Q: What does DFT-LDA give for a 2D sheet of ordered Hf$_{0.5}$Zr$_{0.25}$Ti$_{0.25}$NBr (remark: doubtful)?
A: The ionization potential is 6.55 eV.

Q: What does PBE+D3(BJ) give for a sheet of BiSbTe3 (-1.5% biaxial strain in its plane)?
A: The ionization potential is 4.92 eV.

Q: What does DFT-LDA give for a 2D sheet of HfZrSeS$_{3}$O$_{2}$ (remark: doubtful)?
A: The ionization potential is 5.25 eV.

Task: estimate the HSE result for a 2D sheet of ordered W$_{0.5}$Mo$_{0.5}$S$_{2}$.
Answer: ionization potential 6.24 eV

Q: What does GGA-PBEsol give for a 2D sheet of hafnium(IV) selenide?
A: The ionization potential is 5.46 eV.

Q: What does RPBE give for a sheet of HgGeTe2 (+2.4% biaxial strain in its plane) (remark: doubtful)?
A: The ionization potential is 5.36 eV.

Q: What does RPBE give for a 2D sheet of molybdenum(IV) sulfide (in-plane ε$_{xx}$ = ε$_{yy}$ = -2.4%)?
A: The ionization potential is 5.72 eV.

Q: What does PBE0@PBE give for a 2D sheet of BO$_{2}$N (remark: doubtful)?
A: The ionization potential is 9.07 eV.